First-principles data

carborundum (SiC) (P6_3mc), Li interstitial at a threading edge dislocation, 4H polytype, Burgers vector 1/3⟨11-20⟩, line along [0001], glide plane (1-100), lowest core structure found, one defect per 10.1 Å of line | HSE06 on r²SCAN geometries (remark: the same calculation in r2SCAN missed its lab check in Si; the clean core has a lower form, which was corrected for; may not be converged with the cell's size; a better reconstructed core would probably bind less) | segregation energy from the bulk (charge state +1) to the dislocation core (charge state -1), Fermi level at mid-gap, sign chosen so that positive means attraction: 2.67 eV | defect–dislocation interaction energy at defect charge q = +1, with attraction counted as positive: 2.30 eV
gallium(III) nitride (GaN) (P6_3mc), Ga-site Cd at a full basal ⟨a⟩ screw dislocation, Burgers vector 1/3⟨11-20⟩, line along ⟨11-20⟩, core structure: shuffle set, in the middle of a six-membered ring, one defect per 12.7 Å of line | dielectric-dependent r²SCAN hybrid on r²SCAN geometries (remark: the same calculation in r2SCAN missed its lab check in Si) | defect–dislocation interaction energy at defect charge q = -1, with attraction counted as positive: 1.18 eV
indium(III) phosphide (InP) (F-43m), Sn_In at the In core of the 90° Shockley partial dislocation, Burgers vector 1/6⟨112⟩, line along ⟨110⟩, glide plane (111), core structure: glide set, with the double-period reconstruction, one defect per 16.7 Å of line | dielectric-dependent r²SCAN hybrid on r²SCAN geometries (remark: the same calculation in r2SCAN missed its lab check in Si; includes the potential of a charged line, which depends on the cell) | defect–dislocation interaction energy at defect charge q = +1, with attraction counted as positive: 0.86 eV
Rh (Fm-3m), Ge on Rh's site at the 1/2⟨110⟩ edge dislocation, Burgers vector 1/2⟨110⟩, line along ⟨112⟩, glide plane (111), one defect per 9.3 Å of line | RPBE on PBEsol geometries (remark: the same calculation in r2SCAN missed its lab check in other metals) | binding energy to the dislocation (positive = attractive): 0.41 eV
germanium (Ge) (Fd-3m), Ge-site Pd at a perfect (undissociated) screw dislocation, Burgers vector 1/2⟨110⟩, line along ⟨110⟩, core structure: glide set, reconstructed with a double period, one defect per 16.1 Å of line | HSE06 on r²SCAN geometries (remark: the same calculation in r2SCAN missed its lab check in Si; an electronic state is unsure) | defect–dislocation interaction energy at defect charge q = 0, with attraction counted as positive: 1.56 eV
GaP (F-43m), In on Ga's site at the Ga core of the Lomer edge dislocation, Burgers vector 1/2⟨110⟩, line along ⟨110⟩, glide plane (001), core structure: 5/7 ring, one defect per 15.4 Å of line | dielectric-dependent r²SCAN hybrid on r²SCAN geometries (remark: the same calculation in r2SCAN missed its lab check in Si; the crystal between the cell's cores is strongly sheared) | defect–dislocation interaction energy at defect charge q = 0, with attraction counted as positive: 0.53 eV
gallium(III) arsenide (GaAs) (F-43m), Ga_As at the Ga core of the perfect 60° dislocation, Burgers vector 1/2⟨110⟩, line along ⟨110⟩, glide plane (111), core structure: glide set, with a 5/7 ring and a single period, one defect per 16.0 Å of line | HSE06 on r²SCAN geometries (remark: the same calculation in r2SCAN missed its lab check in Si; includes the potential of a charged line, which depends on the cell) | segregation energy from the bulk (charge state -1) to the dislocation core (charge state -2), Fermi level at mid-gap, sign chosen so that positive means attraction: 1.19 eV | defect–dislocation interaction energy at defect charge q = -2, with attraction counted as positive: 1.24 eV
AlAs (F-43m), B on Al's site at the As core of the 90° Shockley partial, Burgers vector 1/6⟨112⟩, line along ⟨110⟩, glide plane (111), core structure: glide set, with the double-period reconstruction, one defect per 16.1 Å of line | HSE06 on r²SCAN geometries (remark: the same calculation in r2SCAN missed its lab check in Si) | binding energy to the dislocation (positive = attractive) at a Fermi level 0.77 eV above the VBM: 0.47 eV | binding energy to the dislocation (positive = attractive) at a Fermi level 1.45 eV above the VBM: 0.93 eV
elemental silicon (Si) (Fd-3m), Ta interstitial at the perfect screw (0°) dislocation, Burgers vector 1/2⟨110⟩, line along ⟨110⟩, core structure: glide set, reconstructed with a double period, one defect per 15.4 Å of line | dielectric-dependent r²SCAN hybrid on r²SCAN geometries (remark: the same calculation in r2SCAN missed its lab check) | defect–dislocation interaction energy at defect charge q = 0, with attraction counted as positive: 1.31 eV
ZnS (F-43m), Li on Zn's site at the S core of the 30° Shockley partial, Burgers vector 1/6⟨112⟩, line along ⟨110⟩, glide plane (111), core structure: glide set, unreconstructed, one defect per 15.2 Å of line | dielectric-dependent r²SCAN hybrid on r²SCAN geometries (remark: the same calculation in r2SCAN missed its lab check in Si; only the best place tried, as it's hardly bound or is repelled; the clean core has a lower form, which was corrected for; includes the potential of a charged line, which depends on the cell) | segregation energy from the bulk (charge state -1) to the dislocation core (charge state +1), Fermi level at mid-gap, sign chosen so that positive means attraction: -0.10 eV
tantalum metal (Ta) (Im-3m), Bi_Ta at the 71° mixed 1/2⟨111⟩ dislocation, Burgers vector 1/2⟨111⟩, line along ⟨111⟩, glide plane (110), one defect per 8.5 Å of line | RPBE on PBEsol geometries (remark: the same calculation in r2SCAN missed its lab check) | binding energy to the dislocation (positive = attractive): 0.43 eV
GaSb (F-43m), Cd on Ga's site at the Ga core of the 30° Shockley partial, Burgers vector 1/6⟨112⟩, line along ⟨110⟩, glide plane (111), core structure: glide set, with its core atoms paired along the line, one defect per 17.3 Å of line | DFT-r2SCAN (remark: this method missed its lab check in Si; includes the potential of a charged line, which depends on the cell) | binding energy to the dislocation (positive = attractive) at a Fermi level 0.09 eV above the VBM: 0.18 eV | binding energy to the dislocation (positive = attractive) at a Fermi level 0.36 eV above the VBM: 0.18 eV
molybdenum (Mo) (Im-3m), Ar replacing Mo at a ⟨100⟩ dislocation of edge character, Burgers vector ⟨100⟩, line along ⟨011⟩, glide plane (011), one defect per 8.9 Å of line | DFT-PBEsol (remark: the same calculation in r2SCAN missed its lab check in other metals) | binding energy to the dislocation (positive = attractive): 3.05 eV
gold (Au) (Fm-3m), Sn solute substituting for Au at the 60° dislocation with Burgers vector 1/2⟨110⟩, Burgers vector 1/2⟨110⟩, line along ⟨110⟩, glide plane (111), one defect per 8.7 Å of line | r²SCAN on PBEsol geometries (remark: this method missed its lab check in other metals) | binding energy to the dislocation (positive = attractive): 0.21 eV
aluminium antimonide (AlSb) (F-43m), Zn_Al at the Al core of the 30° Shockley partial dislocation, Burgers vector 1/6⟨112⟩, line along ⟨110⟩, glide plane (111), core structure: glide set, with its core atoms paired along the line, one defect per 17.5 Å of line | dielectric-dependent r²SCAN hybrid on r²SCAN geometries (remark: the same calculation in r2SCAN missed its lab check in Si; only the best place tried, as it's hardly bound or is repelled; includes the potential of a charged line, which depends on the cell) | defect–dislocation interaction energy at defect charge q = -1, with attraction counted as positive: -0.04 eV
platinum (Pt) (Fm-3m), Pd solute substituting for Pt at the 60° dislocation with Burgers vector 1/2⟨110⟩, Burgers vector 1/2⟨110⟩, line along ⟨110⟩, glide plane (111), one defect per 8.3 Å of line | DFT-PBEsol (remark: the same calculation in r2SCAN missed its lab check in other metals) | binding energy to the dislocation (positive = attractive): 0.03 eV